First-principles data

formula	symmetry	system	theory	remark	result
C	Fd-3m	B–C defect pair (B_{C}–C_{i}), in its lowest form at each charge	r2SCAN	the spin is unsure	(−1/0) thermodynamic transition level above the valence band edge 1.80 eV; rate of change with pressure of ET − EV for the (0/-1) level 6 meV/GPa; rate of change with pressure of EC − ET for the (0/-1) level -1 meV/GPa
Si on Se's site in free-standing monolayer 1T-SnSe2	-	-	rev-vdW-DF2	one charge is never the lowest in HSE06 (negative U); such values missed their lab check	(−2/−1) thermodynamic transition level above the valence band edge 1.38 eV; (−2/−1) thermodynamic transition level below the conduction band edge -0.67 eV; (-1/-2) transition level referenced to vacuum -4.79 eV
interstitial Zr impurity in hydrogenated silicon nitride dielectric (amorphous SiN:H, [H] = 20 at.%)	-	mean over cells' lowest sites	r²SCAN+rVV10 on r²SCAN geometries	not checked against measurements; the glass is a bond-switching model; the guest binds to a flaw of the glass in some cells	(0/+2) thermodynamic transition level above the valence band edge 1.54 eV
A-type La2O3	-	Hf–N defect pair (Hf_{La}–N_{O}), in its lowest form at each charge	HSE06	its two charges lie on unlike sites or axes; not checked against measurements	(0/+3) thermodynamic transition level above the valence band edge 2.09 eV
Si adatom on freestanding monolayer 1T-SnS2	-	-	HSE06	the adatom has sunk in, nearly as a split interstitial; the same atoms are lower as another defect; such values missed their lab check	(−2/−1) thermodynamic transition level above the valence band edge 2.89 eV; (−2/−1) thermodynamic transition level below the conduction band edge -0.37 eV; (-1/-2) transition level referenced to vacuum -4.55 eV
luzonite-type Ga0.75Al0.25As	-	Cu on the Ga site, an ordered alloy	DD-RSH-CAM	may be too deep; less sure for a partly filled d or f shell; this method missed its lab check	(−1/0) thermodynamic transition level above the valence band edge 0.04 eV; (−1/0) thermodynamic transition level below the conduction band edge 1.85 eV; (−2/−1) thermodynamic transition level above the valence band edge 1.13 eV; (−2/−1) thermodynamic transition level below the conduction band edge 0.76 eV
extra Fe atom in amorphous fluorosilicate glass (SiOF) with 7% F	-	mean over cells' lowest sites	DD-PBE0 on r²SCAN geometries	not checked against measurements; the glass is a bond-switching model	(+2/+3) thermodynamic transition level above the valence band edge 0.52 eV; (+1/+2) thermodynamic transition level above the valence band edge 5.99 eV; (0/+1) thermodynamic transition level above the valence band edge 6.53 eV; (−1/0) thermodynamic transition level above the valence band edge 8.96 eV
interstitial Ag in amorphous LaAlO3	-	mean over cells' lowest sites	HSE06 on r²SCAN geometries	not checked against measurements; a learned potential made the glass	(−1/+1) thermodynamic transition level above the valence band edge 3.81 eV
MgO	Fm-3m	N on O's site next to Sc on Mg's site, in its lowest form at each charge	r2SCAN	the pair may not be bound; one charge would lose its carrier to a band; not checked against measurements	(+1/+2) thermodynamic transition level above the valence band edge -0.20 eV; rate of change with pressure of ET − EV for the (+2/+1) level -18 meV/GPa; rate of change with pressure of EC − ET for the (+2/+1) level 79 meV/GPa
zeta-Nb2O5	-	Ag on the Nb site	HSE06	less sure for a partly filled d or f shell; an unsure finite-size correction; the host's gap is unsure	(+5/+6) thermodynamic transition level above the valence band edge 0.92 eV; (+5/+6) thermodynamic transition level below the conduction band edge 3.16 eV
corundum (Al2O3)	-	N–Y defect pair (N_{O}–Y_{Al}), in its lowest form at each charge	r2SCAN	the pair may not be bound; not checked against measurements	(−1/0) thermodynamic transition level above the valence band edge 2.56 eV; rate of change with pressure of ET − EV for the (0/-1) level 7 meV/GPa; rate of change with pressure of EC − ET for the (0/-1) level 43 meV/GPa
monoclinic ZrO2	P21/c	Sc on Zr's site, net spin 1 μB at charge 0 and 0 μB at charge -1	HISS	the same atoms are lower as another defect; the host itself traps this carrier about as well; this method missed its lab check	(−1/0) thermodynamic transition level above the valence band edge 1.17 eV; (−1/0) thermodynamic transition level below the conduction band edge 4.97 eV
alpha-Si3N4	-	interstitial Mn atom	HSE06	a lower state may be missing; less sure for a partly filled d or f shell; a charge may not be stable; the carriers may be the host's own; the host's gap may be too narrow; this method missed its lab check	(−4/−3) thermodynamic transition level above the valence band edge 6.10 eV; (−4/−3) thermodynamic transition level below the conduction band edge 0.03 eV
ceria (CeO2)	Fm-3m	interstitial Ar atom	r²SCAN with HSE06 band edges	the carriers may be the host's own; r2SCAN misplaces the host's 4f levels; a lower state may be missing; the guest may have taken a host atom's site; the host's gap may be too narrow; the carriers probably lie mostly on the host's atoms	(0/+2) thermodynamic transition level above the valence band edge 0.36 eV; (0/+2) thermodynamic transition level below the conduction band edge 3.27 eV
wurtzite AlN	P63mc	Ga–Si defect pair (Ga_{Al}–Si_{Al}), in its lowest form at each charge	r2SCAN	its two charges lie on unlike sites or axes; not checked against measurements	(−1/+1) thermodynamic transition level above the valence band edge 4.79 eV; rate of change with pressure of ET − EV for the (+1/-1) level 23 meV/GPa; rate of change with pressure of EC − ET for the (+1/-1) level 19 meV/GPa
single La atom inserted into an amorphous SiCN:H network with 21 at.% H	-	mean over cells' lowest sites	r2SCAN	not checked against measurements; the glass is a bond-switching model; the guest binds to a flaw of the glass in some cells	(0/+1) thermodynamic transition level above the valence band edge 2.20 eV
rhombohedral perovskite AlLaO3	-	F–Mg defect pair (F_{O}–Mg_{Al}), in its lowest form at each charge	DD-r²SCAN	not checked against measurements	(+1/+2) thermodynamic transition level above the valence band edge 0.48 eV
cubic Y2O3	Ia-3	Ge–N defect pair (Ge_{Y}–N_{O}), in its lowest form at each charge	HSE06	its two charges lie on unlike sites or axes; not checked against measurements	(−2/0) thermodynamic transition level above the valence band edge 4.16 eV; rate of change with pressure of ET − EV for the (0/-2) level 64 meV/GPa; rate of change with pressure of EC − ET for the (0/-2) level -35 meV/GPa
rutile TiO2	-	Re on the Ti site, net spin 0 μB at charge +3 and 1 μB at charge +2	DD-r²SCAN	depends on the cell's size	(+2/+3) thermodynamic transition level above the valence band edge 1.89 eV; (+2/+3) thermodynamic transition level below the conduction band edge 1.58 eV
stibnite (Sb2S3)	-	Cl on the S site, on the 4c site with 3 Sb neighbours at a mean 2.75 Å	HSE06	this method missed its lab check	(−1/+1) thermodynamic transition level above the valence band edge 1.46 eV; (−1/+1) thermodynamic transition level below the conduction band edge 0.37 eV
Si2CN4	Aea2	Ir on the C site	G₀W₀@r²SCAN + r²SCAN relaxation energies	spin-orbit coupling matters here, and is left out; less sure for a partly filled d or f shell; the host's gap may be too narrow; not converged with the cell's size; not checked against measurements	(0/+1) thermodynamic transition level above the valence band edge 2.11 eV; (−1/0) thermodynamic transition level above the valence band edge 3.02 eV; (−2/−1) thermodynamic transition level above the valence band edge 4.69 eV
extra Ir atom in porous OSG (SiCOH) with CH3:Si = 2:3	-	mean over cells' lowest sites	DD-PBE0 on r²SCAN geometries	not checked against measurements; the glass is a bond-switching model; this method may prefer other sites	(+1/+2) thermodynamic transition level above the valence band edge 2.38 eV
rhombohedral GeTe	-	O on the Te site	DD-RSH-CAM	spin-orbit coupling matters here, and is left out; this method missed its lab check	(−3/0) thermodynamic transition level above the valence band edge 0.21 eV; (−3/0) thermodynamic transition level below the conduction band edge 0.32 eV
rhombohedral Bi2Te3	-	interstitial Ru atom	DD-RSH-CAM	a lower state may be missing; spin-orbit coupling matters here, and is left out; less sure for a partly filled d or f shell; this method missed its lab check	(0/+1) thermodynamic transition level above the valence band edge 0.61 eV; (0/+1) thermodynamic transition level below the conduction band edge 0.08 eV